Simulation summary

When ordered In0.5Ga0.5Te0.5S0.5 (R3m, No. 160) (Cm order with 100% unlike pairs) is calculated with PET-OMat-S (machine-learned potential) (remark: doubtful: it includes the strain energy of another functional's geometry), the energy relative to the Pm ordering with 100% unlike pairs is -17.88 meV per atom.